{"compound": "Ag₇Cd", "space_group": "Cmmm", "system": "(010) biaxial strain, ε = +1%", "method": "DFT-LDA", "N(E) within ~0.2 eV of E_F [states/eV per atom]": 0.249, "⟨σ_∥⟩ (tension positive) [GPa]": 0.940}
{"compound": "WReS₄", "space_group": "P6̄m2", "system": "fixed WReSe₄ cell", "method": "DFT-LDA", "N(E) within ~0.2 eV of E_F [states/eV per atom]": 0.455}
{"compound": "PbSnSe₃", "system": "two-dimensional (2D) nanosheet, -1.2% in-plane uniaxial strain perpendicular to the shortest lattice vector", "method": "LDA (VWN)", "N(E) within ~0.2 eV of E_F [states/eV per atom]": 0.368}
{"compound": "monoclinic WP₂", "method": "GGA-PBEsol", "N(E) within ~0.2 eV of E_F [states/eV per atom]": 0.272}
{"compound": "ordered W₀.₅Mo₀.₅", "space_group": "R3̄m", "method": "GGA-PBEsol", "N(E) within ~0.2 eV of E_F [states/eV per atom]": 0.802}
{"compound": "La₂Sc₃N₅", "space_group": "Immm", "method": "GGA-PBE", "N(E) within ~0.2 eV of E_F [states/eV per atom]": 0.093}
{"compound": "cubic perovskite BaRuO₃", "system": "fixed BaFeO₃ cell", "method": "GGA-PBEsol", "remark": "doubtful", "N(E) within ~0.2 eV of E_F [states/eV per atom]": 0.625, "highest spin magnetic moment among all atomic sites [μ_B]": 0.791}
{"compound": "FePtPd₂", "space_group": "F4̄3m", "system": "fixed FePtNi₂ cell", "method": "GGA-PBEsol", "N(E) within ~0.2 eV of E_F [states/eV per atom]": 0.856, "mean magnitude of the group velocity on the Fermi surface [10⁵ m/s]": 3.362, "near-E_F spin polarization [%]": -11.69, "highest spin magnetic moment among all atomic sites [μ_B]": 2.772}
{"compound": "MnS", "space_group": "P6₃/mmc", "system": "at 2 GPa", "method": "DFT-LDA", "N(E) within ~0.2 eV of E_F [states/eV per atom]": 0.595, "mean magnitude of the group velocity on the Fermi surface [10⁵ m/s]": 3.758, "near-E_F spin polarization [%]": -21.46, "highest spin magnetic moment among all atomic sites [μ_B]": 1.948, "observed": "MnS (α, Fm-3m) at ambient pressure: ordered moment = 5 μB (for Mn, 4.2 K)"}
{"compound": "PdAg₂Cu₃Sn₂", "space_group": "Pm", "method": "DFT-LDA", "N(E) within ~0.2 eV of E_F [states/eV per atom]": 0.304}
{"compound": "Hf₂CoPd₃Si₄", "space_group": "C222", "method": "GGA-PBE", "N(E) within ~0.2 eV of E_F [states/eV per atom]": 0.480, "near-E_F spin polarization [%]": 7.43, "highest spin magnetic moment among all atomic sites [μ_B]": 0.691}
{"compound": "CaCdGe", "space_group": "P6̄2m", "method": "GGA-PBE", "remark": "doubtful", "N(E) within ~0.2 eV of E_F [states/eV per atom]": 0.106}